crystal, space group, system, functional, remark, result
Cd2GeSiAs4, I-4, at 6 GPa, DFT-LDA, -, mean atomic volume 22.1 A^3/atom
SrMgS₂O₈, No. 148, -, r²SCAN, -, mean atomic volume 11.7 A^3/atom
BeOsGe, No. 107, -, GGA-PBEsol, doubtful, hole effective mass (harmonic mean over directions) 0.186 m_0
InAl3As4, I-42m, -, r²SCAN, -, density 4.267 g/cm3; average nearest-neighbour interatomic distance 2.478 Å; unit-cell edge length a 5.780 Å; c 11.54 Å; mean distance between the arsenic site and the 4 closest atoms 2.504 Å